Simulation summary

Ca2AsPS6 (space group R3)
functional: SCAN
CBM effective mass: 0.86 m₀

CrFe4Pd (space group F-43m, No. 216)
functional: DFT-PBEsol
remark: doubtful
formation enthalpy: 0.1 eV per atom

YBiO2I2 (space group P4mm, No. 99), +2% isotropic strain within the (001) plane
functional: HSE06+D3(BJ)
computed band-gap energy: 2.6 eV

NiAs-type magnesium selenide
functional: PET-OMat-S (machine-learned potential)
volume: 21 Å3/atom

Zr2CoNi (space group P21/m, No. 11), +0.5% isotropic strain within the (001) plane
functional: DFT-PBEsol
softest optical mode frequency at q = 0 (negative if unstable): 91.54 cm-1

ordered Cd0.375Zn0.625S0.625Se0.375 (space group P3m1, No. 156)
functional: hybrid DFT (HSE06)
computed band-gap energy: 2.1 eV

FeCo3Cu2 (space group P2/m, No. 10)
functional: PET-OMat-S (machine-learned potential)
volume: 11 Å3/atom

Ga2AlP2N (space group Cm, No. 8)
functional: DFT (LDA)
formation enthalpy: -0.5 eV per atom

Cd2Zn4SeS5 (space group P1, No. 1), uniaxial strain ∥ [001]: +1%
functional: DFT (r2SCAN)
volume: 22 Å3/atom

Ti5Cu3 (space group P-4m2, No. 115)
functional: hybrid DFT (HSE06)
magnetization M: 0.5 μB/atom

TiWSi (space group I4mm, No. 107)
functional: hybrid DFT (HSE06)
average DOS within approximately ±0.2 eV of the Fermi level: 0.293 states/eV per atom
average electron speed at the Fermi level: 4.828 10⁵ m/s

Pd2InF8 (space group C2/m)
functional: DFT (LDA)
softest optical mode frequency at q = 0 (negative if unstable): 33.58 cm-1